Computed values

As4S3Te3 [C2/m] by r²SCAN+rVV10 → mean distance from the As site to its first shell of neighbours 2.670 Å
monoclinic AlB₅N₅As [Cm, #8] by PBE+D3(BJ) → mean distance from the As site to its first shell of neighbours 2.056 Å
As2SeTe2 [C2/m] by PBE+D3(BJ) → mean distance from the As site to its first shell of neighbours 2.758 Å
GaB2As3 [P3m1] by r²SCAN (remark: doubtful: the result may have an error that comes from the set-up or the analysis) → mean distance from the As site to its first shell of neighbours 2.184 Å
monoclinic Al₃B₅As₈ [Pm, #6] by PBE+D3(BJ) → mean distance from the As site to its first shell of neighbours 2.061 Å
Hf5As5O2 [C2/m] by GGA-PBE → mean distance from the As site to its first shell of neighbours 2.793 Å
monoclinic Na₂H₂AsI [Pm, #6] by GGA-PBE → mean distance from the As site to its first shell of neighbours 1.550 Å
Bi2As2Se3Te3 [Cm] by PBE+D3(BJ) → mean distance from the As site to its first shell of neighbours 2.734 Å
monoclinic Ge₂As₂STe₄ [Cm, #8], lattice fixed to that of Ge₂Sb₂STe₄ by r²SCAN (remark: doubtful: the result may have an error that comes from the set-up or the analysis) → mean distance from the As site to its first shell of neighbours 2.972 Å
As2Te2S [R3m] by PBE+D3(BJ) (remark: doubtful: the result may have an error that comes from the set-up or the analysis) → mean distance from the As site to its first shell of neighbours 2.806 Å
monoclinic GaAl₂BAs₄ [Pm, #6] by GGA-PBE → mean distance from the As site to its first shell of neighbours 2.358 Å
rhombohedral GaAlNAs [R3m, #160] by GGA-PBE (remark: doubtful) → mean distance from the As site to its first shell of neighbours 2.004 Å
monoclinic Ga₂AlBAs₄ [Cm, #8] by r²SCAN (remark: doubtful: the result may have an error that comes from the set-up or the analysis) → mean distance from the As site to its first shell of neighbours 2.332 Å